First-principles data

Formula & Case & Method & Remark & Result \\
\hline
MoH2Cp adsorbed on Mo(110) & - & RPBE//rev-vdW-DF2 & the same calculation in rev-vdW-DF2 missed its lab check & formation energy with Mo(s), CH4(g) and H2(g) as reference states 4.76 eV \\
Ni(acac) adsorbed on Ni(111) & acac: acetylacetonate & rev-vdW-DF2 & this method missed its lab check & energy of formation from Ni(s), CH4(g), H2O(g) and H2(g) 5.05 eV \\
BO adsorbed on Al/Sc-terminated Al3Sc(111) & - & r²SCAN+rVV10//rev-vdW-DF2 & the same calculation in rev-vdW-DF2 missed its lab check & E_form (ref. BH3(g), H2O(g), H2(g)) -1.58 eV \\
substitutional N at the O site in a-InGaZnO with In:Ga:Zn = 10:1:1 & Fermi level at E_c, reference states 1/2 N2 and 1/2 O2, first shell of the O site before defect formation: Zn 1.97 Å, In 2.13 Å, Ga 2.15 Å, In 2.21 Å & HSE06 & a learned potential made the glass; not checked against measurements, and a related check on crystals missed; one site in one model & charged-state formation energy (q = +1) 5.04 eV; charged-state formation energy (q = -1) 4.53 eV \\
Ni(CH3CH(CH2)NCHCHNCH(CH3)CH3) adsorbed on Ni-terminated δ-Ni2Si(100) (axes b < a < c) & - & RPBE//rev-vdW-DF2 & the same calculation in rev-vdW-DF2 missed its lab check & energy of formation from Ni(s), CH4(g), NH3(g) and H2(g) 10.09 eV \\
SiH3SiH2SiH2 adsorbate on the Si termination of TiSi2(111) (C54 structure) with an existing chlorine adlayer of 10.3 atoms nm⁻² & 1.36 nm² of surface per periodic cell & rev-vdW-DF2 & this method missed its lab check on clean surfaces; the surface itself rearranges; the layer rearranges into a lower form than its reference; the layer has a lower arrangement that the search missed; may include a further rebuilding of the surface & formation energy relative to SiH4(g) and H2(g) 0.28 eV; ΔΔE_ads vs. clean surface (positive = weaker binding) 1.07 eV \\
CNH2 adsorbed on Si-terminated TaSi2(10-12) & - & rev-vdW-DF2 & this method missed its lab check; the surface itself rearranges & E_form (ref. CH4(g), NH3(g), H2(g)) 1.12 eV \\
SiCl3 on Si-terminated tetragonal MoSi2(112) with 16.9 preadsorbed F atoms per nm² & 1.24 nm² of surface per periodic cell & r²SCAN+rVV10//rev-vdW-DF2 & the same calculation in rev-vdW-DF2 missed its lab check on clean surfaces; the surface itself rearranges; the layer rearranges into a higher form than its reference, and a lower one may exist; may include a further rebuilding of the surface & E_form (ref. HCl(g), SiH4(g), H2(g)) -1.76 eV \\